| Compound | Symmetry | Method | Remark | Bulk modulus [GPa] | experiment |
|---|---|---|---|---|---|
| Al$_{2}$Cr$_{3}$Ti | P4/mmm | DFT-r2SCAN | doubtful | 123 | - |
| Cd$_{2}$HgSSe$_{2}$ | Cm | Stillinger-Weber (force field) | - | 56 | - |
| Fe$_{2}$GeSn | P4/mmm | DFT-PBEsol | - | 182 | - |
| MgSiO3 post-perovskite | Cmcm | DFT-PBEsol | - | 213 | bulk modulus 248 GPa (post-perovskite, zero-pressure value from equation-of-state fit to high-pressure data, laser-heated diamond anvil cell) |